DFT results

compound; space group; functional; enthalpy of mixing ΔH_mix from the I41/amd end members TiO₂ and GeO₂ [meV atom⁻¹]
TiGeO4; I-4m2; PET-MAD-S 1.6 (machine-learned potential); 24.84